Simulation summary

r2SCAN+D3(BJ) gives FeV2S6 in C2/m a formation energy from the elements of -0.84 eV atom⁻¹.